Compound, System, Theory, Remark, Result
BaTiO3 (perovskite), "(111) epilayer, biaxial strain 0%, SG Cm", DFT-PBEsol, not checked against measurements; functionals give different space groups, "lowest optical phonon frequency ω(Γ) for the 20-atom cell with no LO-TO correction 101 1/cm; highest optical phonon frequency at q = 0 (20-atom cell, no non-analytical correction) 768 1/cm"
rutile TiO2 with 1 Lu for Ti and 1 Ta for Ti in 8 formula units, "lowest arrangement found, stress-free, space group Cm", DFT-PBEsol, not checked against measurements; its symmetry isn't settled, "lowest optical phonon frequency ω(Γ) for the 24-atom cell with no LO-TO correction 13 1/cm; highest optical phonon frequency at q = 0 (24-atom cell, no non-analytical correction) 831 1/cm"
rutile TiO2, "P42/mnm film, (001) orientation, epitaxially clamped to RuO2", DFT-PBEsol, not checked against measurements, "lowest optical phonon frequency ω(Γ) for the 24-atom cell with no LO-TO correction 49 1/cm; highest optical phonon frequency at q = 0 (24-atom cell, no non-analytical correction) 846 1/cm"
Ba-substituted perovskite SrTiO3 (3 Ba on Sr sites per 4 formula units), "lowest arrangement found, (001) film clamped to the lattice of LaNiO3, space group P4mm", DFT-PBEsol, not checked against measurements; for one orientation of the dopants, "lowest optical phonon frequency ω(Γ) for the 20-atom cell with no LO-TO correction 97 1/cm; highest optical phonon frequency at q = 0 (20-atom cell, no non-analytical correction) 836 1/cm"
(111)-oriented SrTiO3/CaHfO3 perovskite superlattice, "2 and 2 cation planes in turn, stress-free, space group R3", DFT-PBEsol, not checked against measurements, "lowest optical phonon frequency ω(Γ) for the 40-atom cell with no LO-TO correction 77 1/cm; highest optical phonon frequency at q = 0 (40-atom cell, no non-analytical correction) 829 1/cm"
rutile TiO2, "I212121 phase, (001) film, biaxial strain of 0%", DFT-PBEsol, not checked against measurements; its symmetry isn't settled, "lowest optical phonon frequency ω(Γ) for the 24-atom cell with no LO-TO correction 8 1/cm; highest optical phonon frequency at q = 0 (24-atom cell, no non-analytical correction) 795 1/cm"
SrTiO3 (perovskite), "P1 phase, (111) film, biaxial strain of +1%", DFT-PBEsol, not checked against measurements, "lowest optical phonon frequency ω(Γ) for the 20-atom cell with no LO-TO correction 29 1/cm; highest optical phonon frequency at q = 0 (20-atom cell, no non-analytical correction) 810 1/cm"
"Ca-doped Sr3Ti2O7 (Ruddlesden-Popper phase, 1 Sr replaced per 2 formula units)", "SG P1, stress = 0", DFT-PBEsol, not checked against measurements, "lowest optical phonon frequency ω(Γ) for the 24-atom cell with no LO-TO correction 75 1/cm; highest optical phonon frequency at q = 0 (24-atom cell, no non-analytical correction) 810 1/cm"